Calculated properties

* Ac5Sb4F3 (space group P-1, No. 2): r²SCAN+rVV10 V/N 30.9 Å3/atom
* ZrNb5C6 (space group C2/m, No. 12): DFT (r2SCAN) V/N 11.5 Å3/atom
* LiCuCdGeSe2S2 (space group Pmn21): r²SCAN+rVV10 V/N 22.0 Å3/atom
* Sr3CuO2(O2)2 (space group P2_1/c, No. 14): r²SCAN+U+rVV10 V/N 14.6 Å3/atom
* Li2BiSbO6 (space group C2, No. 5): hybrid DFT (HSE06) V/N 12.2 Å3/atom
* (NH4)6Tl3Mg8OsF27 (space group R-3): hybrid DFT (HSE06) V/N 9.0 Å3/atom
* HgZn2Te3 (space group Cc, No. 9): r²SCAN+rVV10 V/N 30.1 Å3/atom
* Hf2CI2 (space group P-3c1, No. 165): r²SCAN+rVV10 V/N 22.8 Å3/atom